Simulation summary

Task: estimate the DFT-PBEsol result for CdZn3Se2Te2 [R3m] (+2.25% uniaxial strain along [11-20], other dimensions held).
Answer: calculated E_gap 0.0 eV